Calculated properties

| compound | system | method | excess energy per unit surface area vs. the bulk and free H2 molecules [J/m²] |
|---|---|---|---|
| Ge | (111) face, 16.4 Å layer with hydrogen surface passivation | DFT-PBEsol | 0.291 |